{"compound": "LuScTi2O7", "space_group": "C2", "method": "DFT (r2SCAN)", "average distance from Lu to its 6 nearest neighbors [angstrom]": 2.214, "average distance from Sc to its 6 nearest neighbors [angstrom]": 2.132}